| Crystal | System | Method | Remark | Result |
|---|---|---|---|---|
| Ag6 cluster adsorbed on the clean (-111) surface of monoclinic HfO2 | most stable isomer lying flat on the surface | r2SCAN+rVV10 | the flat form isn't level | minimum Ag-Ag interatomic distance in the cluster 2.56 angstrom; shortest bond length to surface O 2.18 angstrom; net Bader charge of the cluster 0.11 e; μ_spin(cluster), Hirshfeld 0.0 μ_B; energy to detach the cluster from the support with its shape held frozen (positive if bound) 3.49 eV |
| Ag_5 cluster on the clean wurtzite ZnO(10-10) surface | most stable three-dimensional or standing geometry | r2SCAN+rVV10 | the heaped form may be barely stable, or a saddle | minimum Ag-Ag interatomic distance in the cluster 2.63 angstrom; shortest bond length to surface O 2.24 angstrom; net Bader charge of the cluster 0.69 e; μ_spin(cluster), Hirshfeld 0.1 μ_B; energy to detach the cluster from the support with its shape held frozen (positive if bound) 4.47 eV |
| 5-atom Ag cluster on hydroxylated α-Al2O3(0001), with 15.3 bridging OH per nm² | most stable isomer lying flat on the surface | r2SCAN+rVV10 | the flat form isn't level | minimum Ag-Ag interatomic distance in the cluster 2.65 angstrom; shortest bond length to surface O 2.31 angstrom; net Bader charge of the cluster 0.07 e; μ_spin(cluster), Hirshfeld 1.0 μ_B; energy to detach the cluster from the support with its shape held frozen (positive if bound) 1.48 eV |
| a 4-atom Ag cluster on Si(111), with one CH3 on each top Si atom | lowest heaped or upright form | r2SCAN+rVV10 | - | minimum Ag-Ag interatomic distance in the cluster 2.58 angstrom; shortest bond length to surface H 2.30 angstrom; net Bader charge of the cluster 0.00 e; μ_spin(cluster), Hirshfeld 0.0 μ_B; energy to detach the cluster from the support with its shape held frozen (positive if bound) 0.77 eV |
| cluster of 2 Ag atoms on TiN(111) where the next N layer is replaced in full by NH | most stable three-dimensional or standing geometry | r2SCAN+rVV10 | an idealized termination | minimum Ag-Ag interatomic distance in the cluster 2.54 angstrom; shortest bond length to surface H 2.25 angstrom; net Bader charge of the cluster -0.06 e; μ_spin(cluster), Hirshfeld 0.0 μ_B; energy to detach the cluster from the support with its shape held frozen (positive if bound) 0.99 eV |
| Ag4 cluster adsorbed on the bare (100) surface of distorted cubic TaN | most stable three-dimensional or standing geometry | DFT (PBEsol) | a soft, vacancy-free slab, unlike the real crystal | minimum Ag-Ag interatomic distance in the cluster 2.62 angstrom; shortest bond length to surface N 2.25 angstrom; net Bader charge of the cluster -0.51 e; μ_spin(cluster), Hirshfeld 0.0 μ_B; energy to detach the cluster from the support with its shape held frozen (positive if bound) 4.51 eV |
| 4-atom Ag cluster on Ru(0001), with a full layer of H in fcc hollows | most stable three-dimensional or standing geometry | r2SCAN+rVV10 | - | minimum Ag-Ag interatomic distance in the cluster 2.71 angstrom; shortest bond length to surface H 2.05 angstrom; net Bader charge of the cluster 0.59 e; μ_spin(cluster), Hirshfeld 0.0 μ_B; energy to detach the cluster from the support with its shape held frozen (positive if bound) 5.39 eV |
| adsorbed Ag cluster of size n = 5 on an isolated MoS2 monolayer with a 1/16 fraction of S vacancies in its top S plane | most stable three-dimensional or standing geometry | r2SCAN+rVV10 | - | minimum Ag-Ag interatomic distance in the cluster 2.68 angstrom; shortest bond length to surface S 2.49 angstrom; net Bader charge of the cluster 0.72 e; μ_spin(cluster), Hirshfeld 0.6 μ_B; energy to detach the cluster from the support with its shape held frozen (positive if bound) 4.12 eV |
| cluster of 4 Ag atoms on a 1L h-BN sheet | most stable three-dimensional or standing geometry | r2SCAN+rVV10 | - | minimum Ag-Ag interatomic distance in the cluster 2.57 angstrom; shortest bond length to surface N 2.38 angstrom; net Bader charge of the cluster -0.01 e; μ_spin(cluster), Hirshfeld 0.0 μ_B; energy to detach the cluster from the support with its shape held frozen (positive if bound) 0.90 eV |
| Ag ad-cluster of 5 atoms on Al(111) | most stable isomer lying flat on the surface | r2SCAN+rVV10 | - | minimum Ag-Ag interatomic distance in the cluster 2.81 angstrom; shortest bond length to surface Al 2.63 angstrom; μ_spin(cluster), Hirshfeld 0.0 μ_B; energy to detach the cluster from the support with its shape held frozen (positive if bound) 7.05 eV |
| Ag ad-cluster of 4 atoms on Cu(111) | most stable isomer lying flat on the surface | r2SCAN+rVV10 | - | minimum Ag-Ag interatomic distance in the cluster 2.80 angstrom; shortest bond length to surface Cu 2.53 angstrom; net Bader charge of the cluster -0.06 e; μ_spin(cluster), Hirshfeld 0.0 μ_B; energy to detach the cluster from the support with its shape held frozen (positive if bound) 6.68 eV |
| a 6-atom Ag cluster on bare WC(0001), ending in W | lowest heaped or upright form | r2SCAN+rVV10 | - | minimum Ag-Ag interatomic distance in the cluster 2.65 angstrom; shortest bond length to surface W 2.75 angstrom; net Bader charge of the cluster -1.16 e; μ_spin(cluster), Hirshfeld 0.0 μ_B; energy to detach the cluster from the support with its shape held frozen (positive if bound) 10.17 eV |
| adsorbed silver cluster of 2 atoms on clean GaAs(110) | most stable isomer lying flat on the surface | r2SCAN+rVV10 | - | minimum Ag-Ag interatomic distance in the cluster 2.66 angstrom; shortest bond length to surface As 2.58 angstrom; net Bader charge of the cluster 0.14 e; μ_spin(cluster), Hirshfeld 0.0 μ_B; energy to detach the cluster from the support with its shape held frozen (positive if bound) 2.95 eV |
| Ag ad-cluster of 4 atoms on Pt(111) | most stable isomer lying flat on the surface | r2SCAN+rVV10 | the program warned about an electronic state | minimum Ag-Ag interatomic distance in the cluster 2.83 angstrom; shortest bond length to surface Pt 2.72 angstrom; net Bader charge of the cluster 0.79 e; μ_spin(cluster), Hirshfeld 0.0 μ_B; energy to detach the cluster from the support with its shape held frozen (positive if bound) 7.94 eV |
| a 5-atom Ag cluster on monolayer WS2 | lowest heaped or upright form | r2SCAN+rVV10 | the program warned about an electronic state | minimum Ag-Ag interatomic distance in the cluster 2.68 angstrom; shortest bond length to surface S 2.61 angstrom; net Bader charge of the cluster 0.50 e; μ_spin(cluster), Hirshfeld 0.5 μ_B; energy to detach the cluster from the support with its shape held frozen (positive if bound) 2.31 eV |
| Ag ad-cluster of 5 atoms on Mo(110) | most stable isomer lying flat on the surface | r2SCAN+rVV10 | - | minimum Ag-Ag interatomic distance in the cluster 2.83 angstrom; shortest bond length to surface Mo 2.72 angstrom; net Bader charge of the cluster -1.08 e; μ_spin(cluster), Hirshfeld 0.0 μ_B; energy to detach the cluster from the support with its shape held frozen (positive if bound) 9.80 eV |
| a 5-atom Ag cluster on bare Ge(100), with buckled dimers (p(2×2)) | lowest flat-lying form | r2SCAN+rVV10 | - | minimum Ag-Ag interatomic distance in the cluster 2.75 angstrom; shortest bond length to surface Ge 2.63 angstrom; net Bader charge of the cluster 0.35 e; μ_spin(cluster), Hirshfeld 0.0 μ_B; energy to detach the cluster from the support with its shape held frozen (positive if bound) 8.06 eV |
| a 4-atom Ag cluster on bare MgO(100) | lowest heaped or upright form | r2SCAN+rVV10 | - | minimum Ag-Ag interatomic distance in the cluster 2.60 angstrom; shortest bond length to surface O 2.21 angstrom; net Bader charge of the cluster -0.25 e; μ_spin(cluster), Hirshfeld 0.0 μ_B; energy to detach the cluster from the support with its shape held frozen (positive if bound) 1.85 eV |
| 6-atom Ag cluster on bare β-Mo2N(001) | most stable three-dimensional or standing geometry | DFT (PBEsol) | - | minimum Ag-Ag interatomic distance in the cluster 2.67 angstrom; shortest bond length to surface N 2.30 angstrom; net Bader charge of the cluster -0.93 e; μ_spin(cluster), Hirshfeld 0.0 μ_B; energy to detach the cluster from the support with its shape held frozen (positive if bound) 8.74 eV |
| a 4-atom Ag cluster on Co(0001) | lowest flat-lying form | RPBE | - | minimum Ag-Ag interatomic distance in the cluster 2.91 angstrom; shortest bond length to surface Co 2.63 angstrom; net Bader charge of the cluster -0.14 e; μ_spin(cluster), Hirshfeld 0.0 μ_B; energy to detach the cluster from the support with its shape held frozen (positive if bound) 4.37 eV |
| a 5-atom Ag cluster on Ir(111) | lowest heaped or upright form | r2SCAN+rVV10 | - | minimum Ag-Ag interatomic distance in the cluster 2.76 angstrom; shortest bond length to surface Ir 2.75 angstrom; net Bader charge of the cluster 0.56 e; μ_spin(cluster), Hirshfeld 0.0 μ_B; energy to detach the cluster from the support with its shape held frozen (positive if bound) 8.78 eV |
| adsorbed silver cluster of 2 atoms on clean ZrN(100) | most stable isomer lying flat on the surface | r2SCAN+rVV10 | - | minimum Ag-Ag interatomic distance in the cluster 2.78 angstrom; shortest bond length to surface Zr 3.02 angstrom; net Bader charge of the cluster -1.02 e; μ_spin(cluster), Hirshfeld 0.0 μ_B; energy to detach the cluster from the support with its shape held frozen (positive if bound) 2.81 eV |
| Ag ad-cluster of 4 atoms on Ti(0001) | most stable isomer lying flat on the surface | DFT (PBEsol) | the program warned about an electronic state; the slab's magnetism may be an artefact | minimum Ag-Ag interatomic distance in the cluster 2.85 angstrom; shortest bond length to surface Ti 2.63 angstrom; μ_spin(cluster), Hirshfeld 0.0 μ_B; energy to detach the cluster from the support with its shape held frozen (positive if bound) 8.94 eV |
| adsorbed silver cluster of 2 atoms on clean NiAl(110) | most stable isomer lying flat on the surface | r2SCAN+rVV10 | - | minimum Ag-Ag interatomic distance in the cluster 2.89 angstrom; shortest bond length to surface Ni 2.55 angstrom; net Bader charge of the cluster -0.40 e; μ_spin(cluster), Hirshfeld 0.0 μ_B; energy to detach the cluster from the support with its shape held frozen (positive if bound) 4.30 eV |